formula	system	method	remark	core-level O 1s binding energy (from the vacuum level of the adsorbate-free surface, calibrated to one measured line) [eV]	core-level O 1s binding-energy shift (relative to the substrate's own line) [eV]	initial-state part of the O 1s shift (relative to the substrate's own line) [eV]	final-state (screening) part of the O 1s shift (relative to the substrate's own line) [eV]
amorphous SiO2 with 4.1 Si-CH3 per nm²	O atom (in O4Ru; bonded to Ru, and to Si of the surface) of reacted RuO4 (turned into CH3O4Ru (with CH3 from the slab, on Si)), coverage 0.69 per nm²	r2SCAN ΔSCF on r2SCAN+rVV10 geometries	its lab check passed, but had no case like this; one small patch, and a learned potential made the glass; other products may be lower	536.98	-0.36	0.34	-0.70